DFT results

Task: estimate the spin-polarized r2SCAN+rVV10 on geometries relaxed without spin result for a shorted capacitor of polar (Pca21) Hf0.5Zr0.5O2 (001) between SrO-ended SrVO3(001) electrodes (8 cation planes thick, ordered alloy, cubic perovskite SrVO3 strained to fit the film, abrupt single-domain model, polarization counted from cubic fluorite) (remark: the same calculation in HSE06 missed its lab check; the electrode is strained by up to 6.8%; sensitive to spin).
Answer: hole barrier (interface that the polarization points toward) 2.05 eV

Q: What does PBEsol on r2SCAN+rVV10 geometries give for a shorted metal-ferroelectric-metal structure of Pca2_1 HfO₂(001) with Rh(111) as top and bottom electrodes (8-cation-layer monodomain film, abrupt interfaces, face-centered cubic rhodium strained to match, cubic fluorite as the polarization reference) (remark: the same calculation in HSE06 missed its lab check; the electrode is strained by up to 5.8%)?
A: The hole barrier (interface that the polarization points toward) is 1.62 eV.

Q: What does LDA on r2SCAN+rVV10 geometries give for the short-circuited MoN(0001)/Pca2_1-ZrO₂(001)/MoN(0001) heterostructure with each electrode terminated by its N plane (8-cation-layer monodomain film, abrupt interfaces, NiAs-type MoN electrodes strained to match, cubic fluorite as the polarization reference) (remark: the same calculation in HSE06 missed its lab check; the electrode is strained by up to 7.6%; an electrode reconstructed)?
A: The hole barrier (interface that the polarization points toward) is 0.89 eV.